| Crystal | Case | Method | Remark | -1/-2 trap level above the valence band edge of amorphous InGaZnO₄ [eV] |
|---|---|---|---|---|
| Cu on Ga's site near the interface of amorphous SiO2 on amorphous InGaZnO4 | 2.8 Å into the amorphous InGaZnO4 from interface 1 | TASK | one site in one model; the glass itself may hold the carrier; includes a wider rearrangement of the stack | 2.12 |